1. cyclopentadienyl (Cp) adlayer on Mo(111), slab cell with a surface area of 1.55 nm²: RPBE//rev-vdW-DF2 (remark: not checked against measurements; at best metastable in rev-vdW-DF2; a forced packing, past saturation) adsorbate formation energy averaged over the layer, 5.8 nm⁻², with chemical potentials set by CH4(g) and H2(g) 7.22 eV
2. W (110), bare, reaction [C4H9O3P]H* + HfCp2Me2 → [C4H9O3P]Hf(C5H5)2Me* + CH4 (HfCp2Me2 = bis(cyclopentadienyl)dimethylhafnium) at a full inhibitor layer of butylphosphonic acid (bound by BuPO3H2 → PC4H10O3* + ½ H2; 5.4 per nm²), less one molecule per cell,, A = 1.48 nm², P = 10 Pa: transition-state theory on optB88-vdW//r²SCAN+rVV10 (remark: not checked against measurements; the reference layer relaxed to a lower form; with estimated vibrations) log10 of the rate constant of the reverse reaction in s⁻¹ at 250 °C 9.5, log10 of the fraction of impinging molecules that react at 250 °C -17.9
3. unsupported 5-cation-layer (111) slab cleaved from ferroelectric o-HfO2 (Pca21), top and bottom surfaces each with 1 adsorbed HCl per 45 Å² cell, polar direction c: PBEsol on r²SCAN+rVV10 geometries (remark: not checked against measurements) ΔE_bulk of the parent phase relative to the m-phase (P21/c) 60.0 meV per cation
4. methylated a-SiO2 (SiOCH model) with 2.8 Si-CH3 and 1.4 OH per nm², reaction O-[C3H9Si]* + CoCp2 → O-Co(C5H5)* + [C3H9Si]C5H5 (CoCp2 = bis(cyclopentadienyl)cobalt) at a full inhibitor layer of (dimethylamino)trimethylsilane (bound by SiMe3(NMe2) + H* → SiC3H9* + C2H7N; 0.7 per nm²), A = 1.45 nm², P = 10 Pa: transition-state theory on optB88-vdW//r²SCAN+rVV10 (remark: not checked against measurements; a higher saddle may lie on the way; from a constrained structure, not a true saddle; one patch of a glass that a learned potential made; the slab may have a lower form; with estimated vibrations) base-10 logarithm of the unimolecular rate constant from the adsorbed state in s⁻¹ at 250 °C -14.1
5. Al replacing Ni at the Σ7 (321) symmetric tilt boundary about [-111] in CsCl-type NiAl, substituting on the most compressed Ni site, one antisite atom per 0.92 nm²: r2SCAN meta-GGA (remark: not checked against measurements) E_seg relative to a substitutional site in bulk NiAl (negative if bound) 0.15 eV
6. gaseous As(tBu), name: (tert-butyl)arsenic: binary-encounter-Bethe (BEB) theory on Hartree-Fock orbitals with an ωB97M-V threshold (remark: not checked against measurements) total EI cross section (70 eV) 14.9 Å², total EI cross section (100 eV) 14.2 Å², total EI cross section (200 eV) 10.9 Å², total EI cross section (500 eV) 6.23 Å², total EI cross section (1000 eV) 3.74 Å²
7. Ru(0001) with a quarter monolayer of atomic oxygen adsorbed at hcp hollows in a (2×2) arrangement, Cl atom (bonded to Si, and to Ru of the surface) of intact adsorbed Si(nPr)Cl3, coverage = 0.99/nm2: r²SCAN+rVV10 (remark: at best metastable, as a reacted form is lower) internuclear distance of the chlorine-silicon bond 2.11 Å, Cl(adsorbate)-Ru(surface) bond distance 2.62 Å, vertical position with respect to the top non-H surface atom prior to adsorption 1.4 Å
8. tetragonal polymorph of ZrO2 (P42/nmc), on a (111) polar-phase template at +2% epitaxial strain, each phase in its own minimum-energy orientation: r2SCAN meta-GGA (remark: the same calculation in r2SCAN+rVV10 missed its lab check; functionals disagree widely) average clamped static dielectric constant 136.2, clamped out-of-plane static dielectric constant, with the fourfold axis tilted about 55° from the normal 33.8, lowest principal static κ at fixed strain 17.3, second-largest principal static permittivity at constant strain 44.4, largest principal static εr at constant strain 346.9
9. zinc-blende GeSi (F-43m), Sb on Ge's site, ordered model, charge +1, no free-carrier scattering: PBEsol (partly with r²SCAN force constants) + T-matrix and Boltzmann transport (remark: the same calculation in r2SCAN missed its lab check on dopants that give free carriers; the real, disordered material conducts heat much less well) n_defect for a 10% reduction in κL at room temperature 1.3e+19 cm^-3, n_defect for a 50% reduction in κL at room temperature 2.1e+20 cm^-3
10. single Ir atom adsorbed on a free-standing 1H-MoS2 monolayer containing one substitutional Re at one Mo site, TS for passing through the sheet: r²SCAN+rVV10 absolute out-of-plane displacement from the sheet mid-plane 0.81 Å, net atomic charge of Ir from Bader analysis 0.09 e, Hirshfeld spin population of Ir, N↑ − N↓ 0.17 μ_B, total spin moment M_tot 0 μ_B, shortest Ir-S distance 2.27 Å, shortest Ir-Re distance 2.42 Å
11. isolated W adatom at the B-type step (triangular microfacet) on Rh(111): DFT (PBEsol) (remark: the same calculation in r2SCAN+rVV10 missed its lab check on metal adatoms; one such structure, met by chance) Ead from the free atom, after surface incorporation or rearrangement -9.003 eV
12. amorphous Al2SiO5 network, reaction Si-O + HF → Si-F + H-O of one molecule with one Si-O bond, attack on Si with 4 O ligands, at one bond of length 1.58 Å selected for a low TS, leaving O attached to 1 Si and 1 Al at 142° relative to the bond: r²SCAN on r²SCAN+rVV10 geometries (remark: barely checked against measurements; a learned potential made the glass; other bonds change too; probably about 0.2 eV too low, to judge by coupled cluster on molecules; the search is unsure in glasses with a metal; the highest of 4 saddles; the H passes by way of another atom; the attacked bond doesn't fully break) energy of the transition state with respect to the separated reactants (free molecule and glass) 0.02 eV, activation energy Ea from the lowest-energy pre-reaction state at the bond 0.60 eV